Calculated properties

compound & symmetry & case & theory & WF [eV] \\
\hline
As₂MgNi₄ & #136 & (101) face, treated as non-magnetic & r²SCAN & 4.35 \\
Fe₃Ir₄ & #139 & (105) face & r²SCAN & 4.77 \\